DFT results

Formula & Space group & Case & Functional & Remark & Result \\
\hline
Pb$_{2}$CdSe$_{2}$Te & No. 164 & (10$\bar{1}$0) surface plane, slab thickness = 11.1 Å & WC & doubtful: it includes the strain energy of another functional's geometry & surface energy 0.42 J/m² \\
Sc$_{3}$Ru$_{2}$Au & No. 123 & (101) surface plane, slab thickness = 12.3 Å & DFT (LDA) & doubtful: it includes the strain energy of another functional's geometry & surface energy 2.24 J/m² \\
IrPd$_{3}$ & No. 139 & - & DFT (LDA) & - & density of states within about 0.2 eV of the Fermi level 1.706 states/eV per atom; mean Fermi velocity 2.714 10⁵ m/s \\
Al2BAs3 & Imm2 & Se substituting for As (next to 2 Al and 2 B), 1 in 27 & TM & - & theoretical widest gap near the Fermi level 0.613 eV; theoretical gap between filled and empty levels 0.000 eV \\